Simulation summary

Mn$_2$PN$_3$ [No. 36], element: Mn by r2SCAN+U+V (U and V by linear response) => highest r2SCAN+U+V on-site magnetic moment 4.03 μ_B
RbMnI$_3$ [No. 74], element: Mn by r2SCAN+U+V (U and V by linear response) => highest r2SCAN+U+V on-site magnetic moment 4.68 μ_B
CoMnS2 [R3m], element: Co by r2SCAN+U+V (U and V by linear response) => highest r2SCAN+U+V on-site magnetic moment 4.31 μ_B
WMoCl$_6$ [No. 155], element: Mo by r2SCAN+U+V (U and V by linear response) => highest r2SCAN+U+V on-site magnetic moment 2.17 μ_B
LiCr$_2$F$_6$ [No. 1], element: Cr by r2SCAN+U+V (U and V by linear response) => highest r2SCAN+U+V on-site magnetic moment 3.19 μ_B
Mn$_2$CrCl$_6$ [No. 58], element: Cr by r2SCAN+U+V (U and V by linear response) => highest r2SCAN+U+V on-site magnetic moment 4.51 μ_B
SmTbMn$_2$O$_6$ [No. 31], element: Mn by r2SCAN+U+V (U and V by linear response) (remark: 4f moments left out) => highest r2SCAN+U+V on-site magnetic moment 3.49 μ_B
NaMn$_2$AsS [No. 99], element: Mn by r2SCAN+U+V (U and V by linear response) => highest r2SCAN+U+V on-site magnetic moment 4.30 μ_B
Rb$_2$CoPdF$_6$ [No. 225], element: Pd by r2SCAN+U+V (U and V by linear response) => highest r2SCAN+U+V on-site magnetic moment 2.64 μ_B
CuFeO(AsO$_4$) [No. 15], element: Fe by r2SCAN+U+V (U and V by linear response) => highest r2SCAN+U+V on-site magnetic moment 4.07 μ_B
MgCoMnF6 [P42nm], element: Mn by r2SCAN+U+V (U and V by linear response) => highest r2SCAN+U+V on-site magnetic moment 4.26 μ_B
LiFeF$_4$ [No. 109], element: Fe by r2SCAN+U+V (U and V by linear response) => highest r2SCAN+U+V on-site magnetic moment 4.02 μ_B